Simulation summary

compound & system & functional & remark & σ_surf along the 5.09 Å cell vector (tension-positive convention) [N/m] & surface stress in the in-plane direction orthogonal to the 5.09 Å edge of the surface cell (positive values tensile) [N/m] & abs. shear surface stress (along the 5.09 Å cell axis) [N/m] \\
\hline
a free-standing (001) film of 6 cation layers cut from monoclinic (P21/c) HfO2 & 1×2 cell, bare & r2SCAN+rVV10 & not checked against measurements & -0.29 & 2.19 & 0.06 \\